DFT results

When Co13Rh3 (space group No. 35) (+2% biaxial strain in the (010) plane) is calculated with DFT (PBEsol), the theoretical band-gap energy is 0.00 eV. When Y2ScInN4 (space group Cmmm) is calculated with PBE0, the theoretical band-gap energy is 2.58 eV. We ran PBEsol+DMFT on CrLaRuSi2 (space group No. 119) and found that its theoretical band-gap energy is 0.00 eV. We ran HSE06+D3 on C20H16Br2 (space group No. 2) (+1.6% biaxial strain in the (001) plane) and found that its theoretical band-gap energy is 4.26 eV. When BaIrRhSi2 (space group No. 119) is calculated with r2SCAN meta-GGA, the theoretical band-gap energy is 0.00 eV. We ran HSE06 hybrid DFT on Fe5Co4Si3 (space group Imm2) and found that its theoretical band-gap energy is 0.00 eV. We ran PBEsol+DMFT on CrMnV4 (space group No. 123) (-1.2% biaxial strain in the (100) plane) and found that its theoretical band-gap energy is 0.00 eV. We ran HSE06 hybrid DFT on MgO3V (space group No. 63) (-1% biaxial strain in the (010) plane) and found that its theoretical band-gap energy is 3.91 eV. We ran HSE06 hybrid DFT on B4Ni (space group No. 166) and found that its theoretical band-gap energy is 0.00 eV. We ran r2SCAN+SOC on C12H16Cl4N2O6Pt (space group No. 2) (at 8 GPa) and found that its theoretical band-gap energy is 1.36 eV. We ran r2SCAN-L on fcc iridium and found that its theoretical band-gap energy is 0.00 eV. Experimentally, Ir (Fm-3m) has a band gap of 0 eV (fcc, a metal, no gap). When Tl2Ag2SeS (space group P4mm) is calculated with DFT (PBEsol), the theoretical band-gap energy is 0.22 eV.